r2SCAN gives ordered GaP$_{0.5}$As$_{0.25}$Sb$_{0.25}$ (P-4m2) a lowest zone-centre optic mode frequency (negative when imaginary) of 60.85 cm-1, a mean κ$_{lat}$ (T = 300 K) of 27.55 W/(m·K), an in-plane (⊥ c) lattice thermal conductivity at room temperature of 30.30 W/(m·K), a c-axis phonon thermal conductivity κ$_{ph}$ at room temperature of 22.04 W/(m·K) and a Tr(κ$_L$)/3 at room temperature with zero isotopic mass variance of 28.27 W/(m·K). PBEsol gives potassium aurate (Cmcm) ((001) biaxial strain, ε = -1.5%) a lowest zone-centre optic mode frequency (negative when imaginary) of 82.09 cm-1, an average ε$_∞$ of 3.643 and a direction-averaged n(0) of 1.909. MACE-MPA-0 (machine-learned potential) predicts that ordered Mg$_{0.5}$Cd$_{0.25}$Zn$_{0.25}$Se (Cm) has a lowest zone-centre optic mode frequency (negative when imaginary) of 39.51 cm-1. HSE06 predicts that ZrNbAs (I4/mmm) has a lowest zone-centre optic mode frequency (negative when imaginary) of 118.1 cm-1. HSEsol predicts that HfNi$_2$Si$_2$ (I4/mmm) (10 GPa) has a lowest zone-centre optic mode frequency (negative when imaginary) of 162.4 cm-1. HSE06 predicts that Ca$_2$MgN$_2$ (C2/m) ((001) biaxial strain, ε = +0.5%) has a lowest zone-centre optic mode frequency (negative when imaginary) of 139.9 cm-1. HSE06 gives ScWO$_4$ (Cmmm) a lowest zone-centre optic mode frequency (negative when imaginary) of 118.1 cm-1. SevenNet-0+D3(BJ) (machine-learned potential) gives ordered ZnS$_{0.8}$Te$_{0.2}$ (R3m) (4.5 GPa) a lowest zone-centre optic mode frequency (negative when imaginary) of 17.87 cm-1.